crystal  space group  method  mean electron effective mass [m_e]
CaGa2Se2Te2  C2  LDA  0.25
LaTlS$_2$  R$\bar{3}$m, #166  HSE06  1.43
Rb2Mg2PSb  P4mm  PBEsol  0.17
TiSi$_5$C$_6$  P3m1, #156  PBEsol  1.20